DFT results

| Crystal | Symmetry | System | Functional | Remark | Result |
|---|---|---|---|---|---|
| tellurium | P4/mmm | - | PET-MAD-S 1.6 (machine-learned potential) | doubtful: it includes the strain energy of another functional's geometry | energy per atom referenced to the P3121 structure 17.65 meV/atom |
| ordered Mg0.5Zn0.5O | Cm | ε_biax = +2% in the (010) plane | rigid-ion Morse (force field) | - | E(ε) − E(0) 4.423 meV/atom; average in-plane stress (tensile positive) 3.115 GPa |